Simulation summary

| compound | space group | case | observed | functional | remark | result |
|---|---|---|---|---|---|---|
| Ca2Ir3As4 | P4mm | on the lattice of Ca2Co3As4 | - | r2SCAN | - | density of states within about 0.2 eV of the Fermi level 0.351 states/eV per atom |
| Cr2Hf2C3 | R3m | -1% biaxial strain in the (10-10) plane | - | PBEsol | doubtful: the average over energy may be far from the value at the Fermi level itself, and can even change the other way | density of states within about 0.2 eV of the Fermi level 0.303 states/eV per atom |
| Pd6AuAg | P4/mmm | - | - | LDA | doubtful | density of states within about 0.2 eV of the Fermi level 1.082 states/eV per atom |
| Pd2 Ru1 Sc4 Zn1 | R3̄m | - | - | LDA | - | density of states within about 0.2 eV of the Fermi level 0.586 states/eV per atom |
| Ag1 Co8 | I4/mmm | - | - | SOGGA | - | density of states within about 0.2 eV of the Fermi level 0.973 states/eV per atom; spin polarisation near the Fermi level -67.77 %; largest spin moment on one atom 1.638 μB |
| Ir1 Ru3 | Pmm2 | - | - | LDA | - | density of states within about 0.2 eV of the Fermi level 0.816 states/eV per atom; mean Fermi velocity 5.789 10⁵ m/s |
| Pt2Zn4InSi | P-6m2 | - | - | TASK | - | density of states within about 0.2 eV of the Fermi level 0.147 states/eV per atom |
| As1 Bi1 La2 | P4/mmm | P = 1 GPa | - | SCAN+rVV10 | - | density of states within about 0.2 eV of the Fermi level 0.084 states/eV per atom |
| ordered Sn₀.₅Ge₀.₅Si₂C₂ | Cm | - | - | PBEsol | - | density of states within about 0.2 eV of the Fermi level 0.088 states/eV per atom |
| NiO | R3m | - | NiO (Fm-3m): ordered moment = 1.8 μB (for Ni, neutron diffraction) | MVS | - | density of states within about 0.2 eV of the Fermi level 0.654 states/eV per atom; spin polarisation near the Fermi level -98.48 %; largest spin moment on one atom 1.602 μB |
| ordered Ga₀.₅Al₀.₅Bi | P6₃mc | - | - | HSE06+D3(BJ) | doubtful | density of states within about 0.2 eV of the Fermi level 0.311 states/eV per atom |
| Ca2HfNbSe6 | P4/mmm | on the lattice of Sr2HfNbSe6 | - | HSE06 | - | density of states within about 0.2 eV of the Fermi level 0.203 states/eV per atom |
| Cl6 Rb2 Sc1 Tl1 | P4/mmm | using the Cs₂TlScCl₆ cell parameters | - | rev-vdW-DF2 | - | density of states within about 0.2 eV of the Fermi level 0.173 states/eV per atom |
| O2 S1 Sb1 Zr4 | P6̄m2 | - | - | v2-sregTM | - | density of states within about 0.2 eV of the Fermi level 0.501 states/eV per atom |
| Nb1 W1 | Cmm2 | - | - | PBEsol | - | density of states within about 0.2 eV of the Fermi level 0.644 states/eV per atom |
| Cd1 Ge2 Pd1 Pt1 | I4̄m2 | - | - | r²SCAN+SOC | - | density of states within about 0.2 eV of the Fermi level 0.347 states/eV per atom |
| Fe1 Mn4 Ni4 Pt1 | P4mm | -0.8% biaxial strain parallel to (001) | - | r2SCAN | - | density of states within about 0.2 eV of the Fermi level 0.537 states/eV per atom; spin polarisation near the Fermi level -51.64 %; largest spin moment on one atom 3.756 μB |
| Bi1 Sb1 U1 | P4/nmm | +1.2% biaxial strain parallel to (100) | - | PBEsol | - | density of states within about 0.2 eV of the Fermi level 2.632 states/eV per atom; spin polarisation near the Fermi level 85.33 %; largest spin moment on one atom 1.950 μB; energy relative to the unstrained cell 1.639 meV/atom; mean in-plane stress, positive in tension 0.947 GPa |
| Mo1 Pd7 | I4/mmm | -0.75% biaxial strain parallel to (100) | - | HSE06 | - | density of states within about 0.2 eV of the Fermi level 0.637 states/eV per atom; energy relative to the unstrained cell 1.275 meV/atom; mean in-plane stress, positive in tension -1.750 GPa |
| Ga1 Ni1 W6 | Pm3̄ | +2.4% biaxial strain parallel to (110) | - | LAK | - | density of states within about 0.2 eV of the Fermi level 0.549 states/eV per atom |
| Cu1 Fe2 Se4 | C2/m | - | - | r2SCAN | - | density of states within about 0.2 eV of the Fermi level 0.605 states/eV per atom; spin polarisation near the Fermi level 23.16 %; largest spin moment on one atom 2.942 μB |
| Bi1 Ir1 Ti6 | Pm3̄ | - | - | r2SCAN | - | density of states within about 0.2 eV of the Fermi level 1.003 states/eV per atom |
| Mo5 Ta3 | R32 | - | - | PBEsol | - | density of states within about 0.2 eV of the Fermi level 0.808 states/eV per atom |
| Cu1 Ni3 Sn3 | Cm | - | - | PBEsol | - | density of states within about 0.2 eV of the Fermi level 0.471 states/eV per atom |
| Ca1 Ga1 La1 Pb1 | Amm2 | - | - | r2SCAN | - | density of states within about 0.2 eV of the Fermi level 0.493 states/eV per atom; mean Fermi velocity 3.376 10⁵ m/s; shear modulus (Hill average) 28.99 GPa; Young's modulus (Hill average) 72.49 GPa; Poisson's ratio (Hill average) 0.250; longitudinal speed of sound in a polycrystal 3.724 km/s |
| Rh1 Ti2 V3 | R3̄m | using the Hf₂V₃Rh cell parameters | - | HSE06 | - | density of states within about 0.2 eV of the Fermi level 0.287 states/eV per atom; shear modulus (Hill average) 66.10 GPa; Young's modulus (Hill average) 169.8 GPa; elastic constant C11 202.4 GPa; elastic constant C12 81.08 GPa; elastic constant C13 97.07 GPa |
| Au1 Co2 Sn1 | P4/mmm | -2% biaxial strain parallel to (100) | - | LDA (VWN) | - | density of states within about 0.2 eV of the Fermi level 0.923 states/eV per atom; mean Fermi velocity 1.938 10⁵ m/s; spin polarisation near the Fermi level -58.89 %; largest spin moment on one atom 0.620 μB |
| Al3 Co2 Nb3 | P6̄2m | - | - | PBEsol+SOC | - | density of states within about 0.2 eV of the Fermi level 0.715 states/eV per atom; largest spin moment on one atom 0.630 μB; largest orbital moment on one atom, in size 0.031 μB |
| Au1 Ga4 Pt3 Sr2 | P4̄m2 | using the Sr₂Pt₃AuSn₄ cell parameters | - | PBEsol | doubtful | density of states within about 0.2 eV of the Fermi level 0.490 states/eV per atom |
| Au1 Cu1 Y2 | Pmc2₁ | - | - | HSEsol | - | density of states within about 0.2 eV of the Fermi level 0.503 states/eV per atom |
| LuZnGe | P63/mmc | - | - | optB86b-vdW | - | density of states within about 0.2 eV of the Fermi level 0.480 states/eV per atom |
| Hf5W2 | R-3m | - | - | optB88-vdW | doubtful: the cells may differ in a second way, such as a distortion that only some of them made, so their differences needn't come from the stated change | density of states within about 0.2 eV of the Fermi level 1.467 states/eV per atom |